Computed values

Ti$_{3}$SiO$_{8}$ (No. 15) by r2SCAN+U → ρ$_{calc}$ 4.35 g cm⁻³, energy above the lowest-energy combination of other phases 69 meV per atom
SmFeCo$_{3}$B (No. 191) by DFT (r2SCAN) → ρ$_{calc}$ 8.49 g cm⁻³, energy above the lowest-energy combination of other phases 83 meV per atom, density of states at the Fermi level 0.75 per eV per atom
CaTa2Ni4 (P4/mmm) by DFT (r2SCAN) → ρ$_{calc}$ 8.97 g cm⁻³, energy above the lowest-energy combination of other phases 37 meV per atom, cohesive energy per atom 5.47 eV per atom, density of states at the Fermi level 0.49 per eV per atom
LaPt$_{2}$Ge (No. 194) by DFT (r2SCAN) → ρ$_{calc}$ 11.94 g cm⁻³, energy above the lowest-energy combination of other phases 133 meV per atom, cohesive energy per atom 5.75 eV per atom, density of states at the Fermi level 0.45 per eV per atom
Mg$_{2}$Ti$_{2}$Se$_{5}$ (No. 139) by r2SCAN+rVV10 → ρ$_{calc}$ 4.79 g cm⁻³, energy above the lowest-energy combination of other phases 151 meV per atom, cohesive energy per atom 4.26 eV per atom, density of states at the Fermi level 0.31 per eV per atom
Y$_{3}$NiHfN$_{5}$ (No. 12) by DFT (r2SCAN) → ρ$_{calc}$ 7.48 g cm⁻³, energy above the lowest-energy combination of other phases 34 meV per atom, cohesive energy per atom 6.32 eV per atom, density of states at the Fermi level 0.09 per eV per atom
monoclinic GaAlO3 (C2/m) by DFT (r2SCAN) → ρ$_{calc}$ 4.89 g cm⁻³, energy above the lowest-energy combination of other phases 2 meV per atom, cohesive energy per atom 5.69 eV per atom
Sr$_{2}$N$_{2}$S (No. 141) by DFT (r2SCAN) → ρ$_{calc}$ 3.87 g cm⁻³, energy above the lowest-energy combination of other phases 16 meV per atom, cohesive energy per atom 4.59 eV per atom
HfTiSe$_{3}$ (No. 156) by r2SCAN+rVV10 → ρ$_{calc}$ 6.97 g cm⁻³, energy above the lowest-energy combination of other phases 17 meV per atom, cohesive energy per atom 5.38 eV per atom, density of states at the Fermi level 0.32 per eV per atom
YScHfO5 (I4/mmm) by DFT (r2SCAN) → ρ$_{calc}$ 5.39 g cm⁻³, cohesive energy per atom 7.35 eV per atom
FeGeTe$_{3}$ (No. 36), no spin by r2SCAN+rVV10 → ρ$_{calc}$ 6.80 g cm⁻³, cohesive energy per atom 3.22 eV per atom, density of states at the Fermi level 1.129 per eV per atom
MnTcO$_{4}$ (No. 65) by DFT (r2SCAN) → ρ$_{calc}$ 5.94 g cm⁻³, energy above the lowest-energy combination of other phases 4 meV per atom, density of states at the Fermi level 0.20 per eV per atom
ZrAu$_{2}$Al$_{2}$ (No. 129) by DFT (r2SCAN) → ρ$_{calc}$ 9.87 g cm⁻³, energy above the lowest-energy combination of other phases 53 meV per atom, cohesive energy per atom 4.49 eV per atom, density of states at the Fermi level 0.37 per eV per atom
BaNi2TiO6 (C2/m) by r2SCAN+U → ρ$_{calc}$ 5.39 g cm⁻³, energy above the lowest-energy combination of other phases 98 meV per atom, density of states at the Fermi level 0.05 per eV per atom
Fe3Ge2 (P-6m2) by DFT (r2SCAN) → ρ$_{calc}$ 7.55 g cm⁻³, energy above the lowest-energy combination of other phases 94 meV per atom, cohesive energy per atom 4.32 eV per atom, density of states at the Fermi level 0.48 per eV per atom
Ta$_{3}$Ir$_{3}$Bi$_{2}$ (No. 8) by r2SCAN+rVV10 → ρ$_{calc}$ 15.33 g cm⁻³, energy above the lowest-energy combination of other phases 49 meV per atom, cohesive energy per atom 7.05 eV per atom, density of states at the Fermi level 0.55 per eV per atom
NbPSe (Immm) by DFT (r2SCAN) → ρ$_{calc}$ 6.38 g cm⁻³, energy above the lowest-energy combination of other phases 57 meV per atom, cohesive energy per atom 4.94 eV per atom, density of states at the Fermi level 0.36 per eV per atom
Y$_{5}$N$_{4}$ (No. 12) by DFT (r2SCAN) → ρ$_{calc}$ 5.56 g cm⁻³, energy above the lowest-energy combination of other phases 16 meV per atom, cohesive energy per atom 6.14 eV per atom, density of states at the Fermi level 0.22 per eV per atom
LiMnVO4 (Pnma) by r2SCAN+U+rVV10 → ρ$_{calc}$ 3.70 g cm⁻³
Y$_{2}$Si$_{5}$ (No. 141) by DFT (r2SCAN) → ρ$_{calc}$ 3.88 g cm⁻³, energy above the lowest-energy combination of other phases 169 meV per atom, cohesive energy per atom 4.89 eV per atom, density of states at the Fermi level 0.36 per eV per atom
Li$_{2}$Ba$_{8}$Mn$_{2}$WTe$_{3}$O$_{24}$ (No. 160) by r2SCAN+U → ρ$_{calc}$ 6.42 g cm⁻³, energy above the lowest-energy combination of other phases 26 meV per atom
potassium ferrite (KFeO$_{2}$) (No. 61) by r2SCAN+U → ρ$_{calc}$ 3.37 g cm⁻³, energy above the lowest-energy combination of other phases -57 meV per atom
Cs$_{2}$NiO$_{3}$ (No. 63) by DFT (r2SCAN) → ρ$_{calc}$ 5.37 g cm⁻³, energy above the lowest-energy combination of other phases 107 meV per atom, cohesive energy per atom 3.59 eV per atom
AlMo3N5 (Pmc21) by DFT (r2SCAN) → ρ$_{calc}$ 7.01 g cm⁻³, energy above the lowest-energy combination of other phases 56 meV per atom, cohesive energy per atom 5.68 eV per atom, density of states at the Fermi level 0.12 per eV per atom
Li4NbO5 (P1) by DFT (r2SCAN) → ρ$_{calc}$ 3.48 g cm⁻³, energy above the lowest-energy combination of other phases 65 meV per atom, cohesive energy per atom 5.04 eV per atom
LaGeP$_{2}$ (No. 4) by r2SCAN+rVV10 → ρ$_{calc}$ 5.08 g cm⁻³, energy above the lowest-energy combination of other phases 58 meV per atom, cohesive energy per atom 4.75 eV per atom
Zn3GeO5 (P2) by DFT (r2SCAN) → ρ$_{calc}$ 6.24 g cm⁻³, energy above the lowest-energy combination of other phases 60 meV per atom, cohesive energy per atom 4.17 eV per atom
InMoO3 (P-1) by DFT (r2SCAN) → ρ$_{calc}$ 7.07 g cm⁻³, energy above the lowest-energy combination of other phases 143 meV per atom, cohesive energy per atom 5.05 eV per atom
LaYCrO$_{6}$ (No. 129) by DFT (r2SCAN) → ρ$_{calc}$ 4.29 g cm⁻³, energy above the lowest-energy combination of other phases 212 meV per atom, cohesive energy per atom 5.99 eV per atom
boric oxide (B$_{2}$O$_{3}$) (No. 1) by r2SCAN+rVV10 → ρ$_{calc}$ 1.69 g cm⁻³, energy above the lowest-energy combination of other phases 61 meV per atom, cohesive energy per atom 6.75 eV per atom [observed: B2O3 (amorphous): density 1.8 g/cm³ (ambient conditions); B2O3 (phase not stated): cohesive energy 754.43 kcal/mol, or 6.5431 eV per atom (single crystal, atomization enthalpy at 298.15 K)]
lanthanum cobalt oxide (LaCoO$_{3}$) (No. 2) by r2SCAN+U → ρ$_{calc}$ 7.11 g cm⁻³, energy above the lowest-energy combination of other phases -29 meV per atom [observed: LaCoO3 (R-3c): density 7280 kg/m³, or 7.28 g/cm³ (298 K, from lattice constants)]
NbVO$_{5}$ (No. 9) by DFT (r2SCAN) → ρ$_{calc}$ 4.72 g cm⁻³, energy above the lowest-energy combination of other phases 63 meV per atom, cohesive energy per atom 6.27 eV per atom